Computed values

Crystal & Space group & Case & Functional & Result \\
\hline
interstitial H at the Σ5 (210)[001] symmetric tilt grain boundary in L12 Al3Sc & - & 0.89 solute atoms per nm² & r²SCAN & minimum H-Al internuclear distance 1.80 Å; minimum H-Sc internuclear distance 2.04 Å; dilation normal to the GB plane relative to the clean GB 0.01 Å \\
aluminium & Fm-3m, no. 225 & Mn_Al-H_i pair, 108-site supercell, pair separation 4.36 Å, 1 common host neighbor, H coordinated by 4 Al & r²SCAN & shortest hydrogen-aluminum distance 1.85 Å \\
Ti2AlC & P63/mmc, no. 194 & H diffusing interstitially, highest saddle point for diffusion in the (001) plane, H coordinated by 1 Al and 2 Ti & r²SCAN & shortest hydrogen-aluminum distance 1.69 Å; shortest hydrogen-titanium distance 1.84 Å; distance from H to the nearest ideal Al lattice site 1.51 Å; jump length of H 1.80 Å \\
H at the asymmetric 31° grain boundary (-5 -3 4)/(-3 2 1) in θ-CuAl2 & - & lowest-lying configuration found, 3.63 solute atoms nm⁻² & r²SCAN & minimum H-Al internuclear distance 1.66 Å; avg. Voronoi volume (H solutes) 11.2 Å^3 \\